Simulation summary

aragonite CaCO3
functional: r2SCAN meta-GGA
net spin moment: 0.0 Bohr magnetons per atom